Simulation summary

The reaction C2H5O* + H2 → EtOH + H* at a full inhibitor layer of ethanol (bound by EtOH + OH* → C2H5O* + H2O; 3.4 per nm²) on a-SiO2 (4.1 OH/nm²) (at a gas pressure of 10 Pa, in a 1.45 nm² simulation cell) was studied in transition-state theory on ωB97M-V//r2SCAN+rVV10 (remark: r2SCAN+rVV10 missed its lab check on layers' densities and losses; one patch of a glass that a learned potential made; the saddle covers only part of the step; the slab has a lower form), where its base-10 logarithm of the per-site net rate in s⁻¹ at 150 °C, assuming no competing reactions equals -24.6, its base-10 logarithm of the per-site net rate in s⁻¹ at 250 °C, assuming no competing reactions equals -19.4, its base-10 logarithm of the per-site net rate in s⁻¹ at 350 °C, assuming no competing reactions equals -15.8 and its base-10 logarithm of the per-site net rate in s⁻¹ at 450 °C, assuming no competing reactions equals -13.3.
An O atom (bonded to 2 In and 1 Ga; 3.90 Å from the defect) at interstitial H (charge +1; as a hydroxyl; nearest metals In at 2.4 Å, In at 2.6 Å, Ga at 2.9 Å, In at 3.0 Å and Ga at 3.1 Å) in InGaZnO4 in the amorphous phase was studied in HSE06 on r2SCAN geometries (remark: such values missed their lab check; a learned potential made the glass), where its C_Q(¹⁷O) equals 4.93 MHz.
The reaction N-H* + AlH3(NMe3) → N-AlH2(NMe3)* + H2 (AlH3(NMe3) = trihydrido(trimethylamine)aluminium) on amorphous Si3N4 surface with 4.3 NH2 nm⁻² and 4.3 NH nm⁻² (slab cell with a surface area of 1.16 nm²) was studied in r2SCAN+rVV10 (remark: this method missed its lab check on barriers; its edge-sharing tetrahedra may be unusually reactive; one patch of a glass that a learned potential made; the slab has a lower form), where its activation energy Ea referenced to the adsorbed state equals 1.18 eV and its apparent activation energy relative to the separated reactants equals 0.08 eV.
Within r2SCAN (VASP), Sb substituting for Ga at the (111) coherent twin boundary in GaAs [No. 216] (rotation-type twin, total supercell charge 0) is found to have a QTAIM charge of Sb in the site adjacent to the fault plane of 0.6 e, a d_min(Sb–As) at the site closest to the fault plane of 2.736 Å, an off-site shift Δr(Sb) at the site closest to the fault of 0.05 Å, a QTAIM charge of Sb at a site remote from the fault of 0.6 e, a smallest antimony–arsenic separation well away from the fault of 2.738 Å and an off-site shift Δr(Sb) at a site remote from the fault of 0.03 Å.
Within r2SCAN+rVV10, a metal–ferroelectric–metal stack (P4mm BaTiO3 (001) film, RhAl (001) electrodes with Rh termination, short-circuited) (abrupt interfaces, CsCl-type RhAl strained to match a single-domain, BaO-terminated film of 17 cation planes, numbered from the film face carrying negative bound charge) (remark: not checked against measurements; the electrode is strained by up to 5.7%) is found to have a g(EF) for cation layer 13 of 4.1e-06 per eV per cation, a g(EF) for cation layer 14 of 0.0013 per eV per cation, a g(EF) for cation layer 15 of 0.00036 per eV per cation, a g(EF) for cation layer 16 of 0.021 per eV per cation and a g(EF) for cation layer 17 of 0.042 per eV per cation.
a single gold adatom on the clean (001) face of tetragonal W2N isostructural with β-Mo2N was studied in transition-state theory on r2SCAN+rVV10 with rev-vdW-DF2's prefactor (remark: this method missed its lab check on barriers; the slab's magnetism may be an artefact; the surface is metastable, as it has a lower form), where its hop frequency per pathway in the easiest direction at 25 °C equals 0.015 s⁻¹, its hop frequency per pathway in the easiest direction at 100 °C equals 11 s⁻¹, its hop frequency per pathway in the easiest direction at 250 °C equals 20000 s⁻¹ and its hop frequency per pathway in the easiest direction at 400 °C equals 1.3e+06 s⁻¹.
6-atom Al nanocluster on ML h-BN (most stable structure that is 3D or stands on the surface) was studied in r2SCAN+rVV10, where its smallest Al-Al separation within the cluster equals 2.55 Å, its nearest-neighbour distance to surface N equals 3.42 Å, its net Bader charge of the cluster equals 0.07 e, its Hirshfeld net spin population N↑ − N↓ of the cluster equals 0.1 μ_B and its metal–support adhesion energy of the whole cluster, with the free cluster held in its adsorbed shape (positive if bound) equals 0.51 eV.
Within RPBE//rev-vdW-DF2, the reaction RuOF4* + Al* → RuOF3* + AlF* on Ru(0001) (remark: a lower minimum lies just before the saddle; further bonds break past the saddle; the top lies below the separated reactants or products) is found to have an Ea relative to separately adsorbed reactants of -0.71 eV.
the dissociation step *CH2C(C)O → *CH2CO + *C on the (111) facet of Pt was studied in harmonic transition-state theory on RPBE//rev-vdW-DF2, where its lg(k_fwd/s⁻¹) at 200 °C equals 4.5, its lg(k_fwd/s⁻¹) at 300 °C equals 6.0, its lg(k_fwd/s⁻¹) at 400 °C equals 7.1 and its 300 °C reverse rate constant per site at unit coverages, log10(k/s⁻¹) equals 3.7.
Interstitial C next to interstitial N in 4H-SiC [P63mc] (4H polytype, charge 0, spin 1/2, about C1 symmetry, nucleus: Si with 4 C at 1.85 to 1.90 Å, 2.76 Å from the atom with the most spin) was studied in DFT-HSE06 (remark: this charge is never the stable one; the isotropic part lacks core polarization), where its isotropic ²⁹Si hyperfine parameter A_iso equals -113 MHz and its b(²⁹Si) (A∥ = a + 2b) equals -7.50 MHz.
Within r2SCAN+rVV10, a free-standing (-111) slab of monoclinic (P21/c) ZrO2 with 6 cation layers (H2O uptake: 2 per 44 Å² per face) (remark: the same calculation in HSE06 missed its lab check; sensitive to the arrangement of H; the k-mesh can miss a band edge) is found to have an ionisation energy I from bulk Ev (mean of top and bottom faces) of 6.62 eV.
A Cl atom (bonded to Si of the surface) of reacted AlCl3 (split into AlCl2F (with F from the slab, on F) and Cl (on Si)) on Si(100)-(2×1), with one F on each dimer atom (coverage 0.85 per nm²) was studied in PBEsol ΔSCF on r2SCAN+rVV10 geometries (remark: its lab check passed, but had no case like this; other products may be lower), where its Cl 2p3/2 binding energy (referenced to the vacuum level of the adsorbate-free surface, calibrated to one measured line) equals 205.36 eV.
Within detailed balance with unit sticking on r2SCAN+rVV10//rev-vdW-DF2, HCHO adsorbed on the Rh(111) surface (remark: the same calculation in rev-vdW-DF2 missed its lab check on binding energies; the slab's lower magnetic state isn't used) is found to have a log10 k_des (s⁻¹) at 200 °C of 3.2, a log10 k_des (s⁻¹) at 300 °C of 5.6 and a log10 k_des (s⁻¹) at 400 °C of 7.3.
Within transition-state theory on rev-vdW-DF2//r2SCAN+rVV10, TiCl4 adsorbed on a full inhibitor layer of bis(dimethylamino)dimethylsilane (bound by SiMe2(NMe2)2 + H* → SiC4H12N* + C2H7N; 2.0 per nm²) on a-TiO2 (4.1 OH/nm²) (at a gas pressure of 10 Pa, in a 1.46 nm² simulation cell) (remark: not checked against measurements; one patch of a glass that a learned potential made; with estimated vibrations) is found to have a log10 of the equilibrium site occupancy (fraction of sites) by the intact molecule at 250 °C, neglecting reactions of -8.3.
monoclinic P21/c Hf0.5Zr0.5O2 with 3.12% cation-site Be doping and 1.56% of O sites vacant for charge compensation (zero external stress, random alloy modelled by one Zr16Hf15BeO63 SQS) was studied in HSE06 on r2SCAN+rVV10 geometries (remark: not checked against measurements), where its calculated bandgap energy (counting any defect levels) equals 5.26 eV.
Within DFT-HSE06, Ba at the Al position (Ba(Al)) in α-Al2O3 (relaxed off-site Ba configuration, -1 charge state) is found to have a length of each of the 3 shortest Ba–O contacts, counting neighbors of Ba and of its unrelaxed position of 2.21 Å, a Ba–O bond-stretching force constant k (3 closest O among the neighbours of Ba and of its original site) of 15.0 eV/Å², an interatomic distance between Ba and the 4th through 6th closest of the oxygen atoms adjacent to it or to its unrelaxed position of 2.57 Å and a Ba–O bond-stretching force constant (4th to 6th closest O atoms among the neighbours of Ba and of its original site) of 3.3 eV/Å².
Within HSE06 on r2SCAN geometries, an In atom (bonded to 6 O; 2.92 Å from the defect) at an O vacancy holding two H (charge +2; as one H on metal and a hydroxyl; the missing O was bonded to 2 In and 1 Ga; nearest metals Ga at 1.9 Å, In at 2.3 Å, In at 2.3 Å, Ga at 3.6 Å and In at 3.7 Å) in amorphous In-Ga oxide (In:Ga = 1:1) (remark: such values missed their lab check, which had only other elements; a learned potential made the glass) is found to have a ¹¹⁵In nuclear quadrupole coupling constant (C_Q) of -207 MHz.
Within PBE0-D3(BJ) on r2SCAN+rVV10 geometries, the reaction B-C + H2O → B-OH + H-C of one molecule with one B-C bond in a-SiBCN containing 8 at.% H (Si28B24N54C8H10 cell) (for a single 1.59 Å bond selected for its low transition-state energy, attacked B coordinated by 2 N and 1 C, leaving C by 3 B and 1 Si at 99°, 116° and 126° to that bond) (remark: not checked against measurements; the glass is a bond-switching model; this glass's gap and easiest reactions may be those of defects) is found to have a reactant complex energy with respect to the isolated molecule and the empty glass of -1.20 eV.
anatase TiO2:Al (2 Al replacing Ti, 1 O vacancy, 8-formula-unit cell) (lowest arrangement found, (001) film at 0% biaxial strain, space group P-1, the ideal anatase cell's axes a ≤ b, single domain at 0 K and fixed strain) was studied in DFT (LDA) (remark: the same calculation in r2SCAN+rVV10 missed its lab check; the anatase cell is partly reconstructed; its symmetry isn't settled), where its secant permittivity along the film normal between ±1 MV/cm equals 18.5, its electric-field-induced polarisation normal to the film plane at 1 MV/cm equals 1.55 μC/cm² and its energy stored per unit volume at a through-thickness field of 1 MV/cm equals 0.77 J/cm³.
The mean spectrum of 8 random O atoms in amorphous In-Ga-Zn-O (In:Ga:Zn = 1:3:6) (pristine, quenched model 2, 1 eV broadening, energies calibrated against the measured ZnO peak) was studied in LAK with a full core hole on r2SCAN geometries (remark: such values missed their lab check; a learned potential made the glass), where its oxygen K-edge XAS onset (0.25 Mb cross-section threshold) equals 532.37 eV, its centroid energy of the O K-edge absorption spectrum between 528 and 548 eV equals 538.52 eV and its O K-edge absorption peak energy (single peak) equals 534.9 eV.
Within DFT-r2SCAN, amorphous indium gallium oxide (In:Ga = 1:5 in atomic ratio) with interstitial hydrogen (mean of the values at the individual sites) (remark: a learned potential made the glass; not checked against measurements) is found to have a lowest one-hop O–O proton transfer barrier, q = +1 of 0.76 eV.
Within RPBE//rev-vdW-DF2, SiH(CH3)3 adsorbed on Ni(111) (remark: the same calculation in rev-vdW-DF2 missed its lab check) is found to have an Ead (negative = bound) of 0.27 eV and a formation energy referenced to gas-phase CH4, SiH4 and H2 of 1.25 eV.
An O atom (bonded to 2 In and 2 Zn; 1.90 Å from the defect) at interstitial H (charge -1; as a hydroxyl; nearest metals Zn at 2.3 Å, Zn at 2.5 Å, In at 2.6 Å, In at 2.6 Å and In at 2.9 Å) in amorphous In-Ga-Zn-O (In:Ga:Zn = 3:1:2) was studied in LAK on r2SCAN geometries (remark: such values missed their lab check; a learned potential made the glass; it may ionize in a larger cell; metals trap two of the electrons, and in HSE06 such forms are almost never as stable as charge +1), where its C_Q(¹⁷O) equals -2.05 MHz.
the gas-phase dissociative electron attachment e⁻ + CH2SiMe3 → CH3Si(CH)(CH3)2⁻ + H (parent molecule: trimethylsilylmethyl radical) was studied in ωB97M-V//ωB97X-D3(BJ) (remark: not checked against measurements), where its thermodynamic threshold (T = 0 K) equals 3.47 eV.
Within DFT-r2SCAN, monoclinic β-Ga2O3 (C2/m) with 2.78% of the O atoms replaced by F (1.6×10²¹ cm⁻³) (periodic array of neutral dopants, site beside 3 Ga (1 of them tetrahedral), at the undoped r2SCAN lattice, site symmetry m) (remark: not checked against measurements; another form is close in energy, and other methods may prefer it) is found to have a SOC correction to EF − EC in a rigid-band model of the pristine host at equal electron density of 0.000 eV.
Within PBEsol on HSE06 geometries, interstitial In (In(i)) in zinc-blende InP [No. 216] (charge +2, spin 1/2, about Td symmetry, nucleus: In with 4 P at 2.62 Å and 6 In at 3.14 Å, part of the defect and with the most spin) is found to have an atomic spin population (Voronoi partitioning) of 0.203 electrons.
Within r2SCAN+rVV10, the reaction O-H* + Hf(MeCp)2Me2 → O-Hf(MeCp)Me2* + MeCpH (Hf(MeCp)2Me2 = dimethylbis(methylcyclopentadienyl)hafnium) at a full inhibitor layer of butanethiol (bound by BuSH + OH* → C4H9S* + H2O; 3.3 per nm²), less one molecule per cell, on amorphous HfO2 with 6.7 OH per nm² (1.19 nm² cell) (remark: an unconfirmed saddle; one patch of a glass that a learned potential made) is found to have a H–C distance of the forming or breaking bond in the activated complex of 1.31 Å, a Hf–O distance of the forming or breaking bond in the activated complex of 2.12 Å, an O–H distance of the forming or breaking bond in the activated complex of 1.32 Å, a d(Hf–C)_TS, shortest of 5 reacting pairs of 2.64 Å and a longest reacting Hf–C bond distance in the transition-state structure, of 5 of 3.55 Å.
Within RPBE//r2SCAN+rVV10, the reaction Zr* + PMe3(g) → Zr(PMe3)* at the added Zr atom (originally bonded to 6 F) on β-ZrF4(100) carrying one extra ZrF4 formula unit (A = 1.54 nm² per surface cell) (remark: not checked against measurements; a state may be metastable) is found to have a reaction energy for uptake of the ligand of -0.60 eV.
Within DFT-r2SCAN, wurtzite Al0.67Sc0.33N:Hf with 6.25% cation-site substitution and 2.08% of cation sites vacant for charge compensation (zero external stress, random alloy modelled by one Al28Sc16Hf3N48 SQS) (remark: the same calculation in r2SCAN+rVV10 missed its lab check) is found to have an electromechanical coupling coefficient k_t² of 21.4 %.
An O atom (bonded to 1 In and 2 Ga; 2.83 Å from the defect) at an O vacancy holding one H (charge +1; as H on metal; the missing O was bonded to 3 In and 1 Ga; nearest metals In at 2.1 Å, Ga at 2.1 Å, In at 2.4 Å, In at 2.6 Å and In at 3.3 Å) in a-InGaO (In:Ga = 2:1) was studied in HSE06 on r2SCAN geometries (remark: such values missed their lab check; a learned potential made the glass), where its C_Q(¹⁷O) equals 6.15 MHz.
the Ruddlesden-Popper phase Sr2TiO4 ((001) film at +3% biaxial strain, space group Aea2, the ideal Ruddlesden-Popper cell's axes a ≤ b) was studied in DFT (LDA) (remark: not checked against measurements; functionals give different space groups), where its average polar displacement of Ti along a equals 0.078 Å, its mean polar off-centring of titanium along the b axis equals 0.078 Å and its mean polar off-centring of titanium along the c axis equals 0.000 Å.
the reaction MoH2Cp2(g) + Si2H6(g) → MoSi2(s) + CpH(g) + 5/2 C2H2(g) + 7/2 H2(g) was studied in rev-vdW-DF2 (remark: this method missed its lab check, putting depositions too far uphill), where its reaction energy (electronic) equals 3.55 eV, its reaction free energy ΔG(T = 200 °C, pi = 1 bar for each gas) equals -0.02 eV, its reaction free energy ΔG(T = 300 °C, pi = 1 bar for each gas) equals -0.70 eV and its reaction free energy ΔG(T = 400 °C, pi = 1 bar for each gas) equals -1.38 eV.